Simulation summary

With HSE06+rVV10 on r2SCAN+rVV10 geometries, we obtain for Fe adatom on free-standing DV-graphene with 4 rim C atoms exchanged for O (remark: the same calculation in r2SCAN+rVV10 missed its lab check; a lower path may be missing) an energy relative to the free atom (at the transition state for passing through) of 0.74 eV and an energy relative to an adatom on the pristine sheet (at the transition state for passing through) of 0.88 eV.

Calculations on one Ru adatom on free-standing monolayer 1H-MoS₂ carrying a columnar O double substitution of S with HSE06+rVV10 on r2SCAN+rVV10 geometries (remark: the same calculation in r2SCAN+rVV10 missed its lab check) yield an energy relative to the free atom (at the transition state for passing through) of 0.23 eV and an energy relative to an adatom on the pristine sheet (at the transition state for passing through) of 2.73 eV.

Calculations on single Ta atom on unsupported 1H-phase MoSe₂ monolayer with one substitutional O at an upper-face Se site with HSE06+rVV10 on r2SCAN+rVV10 geometries (remark: the same calculation in r2SCAN+rVV10 missed its lab check; the atom pulls one of the sheet's from its place) yield an energy relative to the free atom (at the transition state for passing through) of -3.43 eV and an energy relative to an adatom on the pristine sheet (at the transition state for passing through) of -1.03 eV.

With HSE06+rVV10 on r2SCAN+rVV10 geometries, we obtain for one Cu atom on suspended single-layer 1H-WS₂ with two adjacent S2 double vacancies, each an empty column (remark: the same calculation in r2SCAN+rVV10 missed its lab check) an energy relative to the free atom (at the transition state for passing through) of -1.01 eV and an energy relative to an adatom on the pristine sheet (at the transition state for passing through) of -0.05 eV.

With rev-vdW-DF2 on r2SCAN+rVV10 geometries, we obtain for one Pt atom on free-standing monolayer graphene with a V2 defect singly H-terminated at all 4 rim sites (remark: the same calculation in r2SCAN+rVV10 missed its lab check; the highest hop lies on one face, not in the crossing) an energy relative to the free atom (at the transition state for passing through) of -1.55 eV and an energy relative to an adatom on the pristine sheet (at the transition state for passing through) of 0.31 eV.

With HSE06+rVV10 on r2SCAN+rVV10 geometries, we obtain for one Fe adatom on free-standing monolayer 1H-MoS₂ carrying a columnar O double substitution of S (remark: the same calculation in r2SCAN+rVV10 missed its lab check) an energy relative to the free atom (at the transition state for passing through) of 1.81 eV and an energy relative to an adatom on the pristine sheet (at the transition state for passing through) of 2.85 eV.

Calculations on single Pb atom on freestanding pristine monolayer HfS₂ in the 1T phase with rev-vdW-DF2 on r2SCAN+rVV10 geometries (remark: the same calculation in r2SCAN+rVV10 missed its lab check; may not be converged) yield an energy relative to the free atom (at the transition state for passing through) of 2.55 eV.

Calculations on one Fe atom on free-standing monolayer 1T-PtSe2 with one Pt vacancy with HSE06+rVV10 on r2SCAN+rVV10 geometries (remark: the same calculation in r2SCAN+rVV10 missed its lab check; may not be converged; the atom pulls one of the sheet's from its place) yield an energy relative to the free atom (at the transition state for passing through) of -2.85 eV and an energy relative to an adatom on the pristine sheet (at the transition state for passing through) of -1.36 eV.

With r2SCAN+rVV10, we obtain for one Mo atom on free-standing monolayer 1T-TiS2 with two S vacancies, one in each face and as close as they can be (remark: this method missed its lab check; the empty opening is metastable) an energy relative to the free atom (at the transition state for passing through) of -2.64 eV, an energy relative to bulk Mo (at the transition state for passing through) of 3.35 eV and an energy relative to an adatom on the pristine sheet (at the transition state for passing through) of 1.39 eV.

With r2SCAN+rVV10, we obtain for one Pt atom on free-standing monolayer 1T-PtSe2 with one Pt vacancy (remark: this method missed its lab check) an energy relative to the free atom (at the transition state for passing through) of -3.36 eV, an energy relative to bulk Pt (at the transition state for passing through) of 2.75 eV and an energy relative to an adatom on the pristine sheet (at the transition state for passing through) of 0.18 eV.

Calculations on one Sb atom on free-standing monolayer 1H-WS2 with two S vacancies, one in each face and as close as they can be with r2SCAN+rVV10 (remark: this method missed its lab check) yield an energy relative to the free atom (at the transition state for passing through) of 1.72 eV, an energy relative to bulk Sb (at the transition state for passing through) of 4.51 eV and an energy relative to an adatom on the pristine sheet (at the transition state for passing through) of 1.96 eV.

Calculations on one Fe atom on free-standing pristine monolayer InSe with RPBE on r2SCAN+rVV10 geometries (remark: the same calculation in r2SCAN+rVV10 missed its lab check; may not be converged) yield an energy relative to the free atom (at the transition state for passing through) of -1.00 eV.